Crystal; Case; Theory; Remark; Surface energy (mean of both faces, relative to the crystal and free NH3 and H2O at 0 K) [J m-2]; Relative energy (references: monoclinic P21/c bulk, free NH3 and free H2O, 0 K) [meV per cation]
a free-standing (100) film of 8 cation layers cut from tetragonal (P42/nmc) ZrO2; indexed on a 3.6 × 3.6 × 5.2 Å cell, with 1 × (O replaced by NH) on each face per 37 Å² cell; r2SCAN on r2SCAN+rVV10 geometries; "not checked against measurements; it may have no barrier to the lower form; only metastable"; 2.02; 670.8